DFT results

When VAsCl (P3m1) (under biaxial strain of +3% in the (0001) plane, other dimensions fixed) is calculated with PBE+D3(BJ), the theoretical bandgap is 0.00 eV.
We ran r²SCAN on Ge7Si5 (P3m1) (-1.5% isotropic strain within the (10-10) plane) and found that its volume per atom is 21.0 Å^3/atom.
We ran GGA-PBE on AgSrLaTeO6 (F-43m) and found that its heat of formation is -1.73 eV atom⁻¹.
When PbSnS2 (R-3m) is calculated with PBE0 (remark: doubtful: the step to a band edge, which was taken from another method's bands, may not hold here), the theoretical bandgap is 0.00 eV. In experiments on PbSnS2 (Pnma), the optical gap is 1.05 eV.
We ran DFT-LDA on rocksalt niobium carbide (Fm-3m) (-0.8% isotropic strain within the (001) plane) and found that its theoretical bandgap is 0.00 eV. Experimentally, unstrained NbC (NaCl type, Fm-3m) has a band gap of 0 eV (a metal, no gap).
When SiSn (Pm-3m) is calculated with r2SCAN+rVV10 (remark: doubtful), the N(E) within ~0.2 eV of EF is 0.503 states/eV per atom.
When Na3BN2 (P21/c) (-0.8% isotropic strain within the (100) plane) is calculated with r²SCAN, the me* is 0.46 mₑ.
When TaNbVN3 (P3m1) is calculated with PET-OMAD-S (machine-learned potential), the lowest optical phonon frequency at Γ (imaginary shown as negative) is 142.3 cm^-1.
We ran GGA-PBEsol on YAg3B (Pm-3m) and found that its N(E) within ~0.2 eV of EF is 0.397 states/eV per atom.
We ran GGA-PBE on TiRuIrAl (P4mm) (under uniaxial strain of +1% in the [110] direction) and found that its E_strained − E_unstrained is 1.272 meV per atom and its axial stress under uniaxial loading (tensile positive) is 2.929 GPa.
When ordered W0.5Mo0.5Co3 (P-6m2) (at 2.5 GPa) is calculated with EAM (force field), the volume per atom is 12.0 Å^3/atom.
We ran rVV10 on AlBNP (P-6m2) and found that its orientationally averaged effective hole mass (harmonic average) is 0.234 mₑ.
We ran HSE06+D3(BJ)-ATM on lanthanum arsenate (LaAsO4) (I41/amd) and found that its theoretical bandgap is 5.99 eV.
We ran GGA-PBEsol on wurtzite GaN (P63mc) and found that its polycrystalline shear modulus in the Voigt-Reuss-Hill approximation is 108.2 GPa, its E_Hill is 272.5 GPa, its C11 is 345.9 GPa, its C12 is 127.2 GPa and its C13 is 91.64 GPa. Measurements on it find a shear modulus of 121 GPa (hexagonal, Voigt average of measured single-crystal stiffnesses), a Young's modulus of 287 GPa (wurtzite), a C11 of 390 GPa (wurtzite), a C12 of 145 GPa (wurtzite) and a C13 of 106 GPa (wurtzite, single crystal, bulk).
When AgAl4 (P-6m2) is calculated with r2SCAN+D4, the N(E) within ~0.2 eV of EF is 0.346 states/eV per atom.
When Hf2Ti2MoN5 (R3m) is calculated with GGA-PBE, the N(E) within ~0.2 eV of EF is 0.442 states/eV per atom.
When Ti2NBr (Pmm2) (+0.75% isotropic strain within the (001) plane) is calculated with GGA-PBE, the lattice parameter a is 3.057 Å, the length of lattice vector b is 3.166 Å, the lattice constant c is 5.971 Å, the crystallographic density Dx is 5.448 g/cm3, the mean nearest-neighbour (NN) spacing is 2.303 Å and the min. Br–1NN distance is 2.690 Å.
When La2FeAlO6 (P4/mmm) is calculated with CHGNet 0.3.0 (machine-learned potential), the C44 is 81.06 GPa, the Poisson's ratio from the Hill-averaged bulk and shear moduli is 0.299, the vL (polycrystal) is 6.556 km/s, the isotropic aggregate VS is 3.510 km/s and the ΘD (elastic) is 514.5 K.
When a 2D slab of ordered HfSe0.25S1.75 is calculated with GGA-PBEsol, the me* is 0.37 mₑ.
We ran r2SCAN+rVV10 on ordered Zr0.5Ti0.5O2 (P21) (remark: doubtful: it includes the strain energy of another functional's geometry) and found that its heat of formation is -3.59 eV atom⁻¹. Experimentally, ZrTiO4 (Pbcn) has a formation enthalpy of -2024.1 kJ/mol (298 K).
We ran GGA-PBEsol on ordered ZnS0.5Te0.5 (P3m1) and found that its volume per atom is 23.5 Å^3/atom.
We ran r²SCAN on TiNbO4 (Cmmm) and found that its N(E) within ~0.2 eV of EF is 0.558 states/eV per atom.
When normal spinel magnesium gallate (under biaxial strain of -3% in the (001) plane, other dimensions fixed) is calculated with GGA-PBEsol (remark: doubtful), the orientationally averaged effective hole mass (harmonic average) is 1.361 mₑ.
We ran HSE on LaSc4InN6 (C2/m) and found that its theoretical min. direct gap is 2.457 eV.
We ran r²SCAN on Sn2C3Si3 (Cm) (under uniaxial strain of +1.5% in the [001] direction) and found that its lattice parameter a is 11.38 Å, its length of lattice vector b is 3.455 Å, its lattice constant c is 6.333 Å, its crystallographic density Dx is 4.807 g/cm3, its mean nearest-neighbour (NN) spacing is 1.916 Å and its min. C–1NN distance is 1.538 Å.
When Mg2PI (P3m1) is calculated with DFT-LDA, the volume per atom is 29.0 Å^3/atom.
When Si3CSn2 (P3m1) (under biaxial strain of +4.5% in the (0001) plane, other dimensions fixed) is calculated with r²SCAN (remark: doubtful: the average over energy may be far from the value at the Fermi level itself, and can even change the other way), the N(E) within ~0.2 eV of EF is 0.079 states/eV per atom.
We ran GGA-PBEsol on ordered In0.5Al0.5P0.5As0.5 (Pmm2) (under uniaxial strain of -1% in the [100] direction) (remark: doubtful) and found that its me* is 0.10 mₑ.
When Ta3Zr2C5 (I4/mmm) is calculated with PET-MAD-S 1.6 (machine-learned potential), the C44 is 114.0 GPa, the Poisson's ratio from the Hill-averaged bulk and shear moduli is 0.232, the vL (polycrystal) is 6.331 km/s, the isotropic aggregate VS is 3.739 km/s and the ΘD (elastic) is 540.6 K.
When hafnium monosilicide (HfSi) (Pnma) (at the lattice parameters of TiSi) is calculated with GGA-PBE (remark: without LO-TO splitting), the highest phonon wavenumber at q = 0 (without LO–TO splitting) is 497 cm^-1.
When In2AlSb3 (I-4m2) (at the lattice parameters of In2GaSb3) is calculated with GGA-PBEsol, the theoretical min. direct gap is 0.477 eV.
We ran PET-OMAD-S (machine-learned potential) on GeScSbS4 (I-4m2) and found that its heat of formation is -0.79 eV atom⁻¹.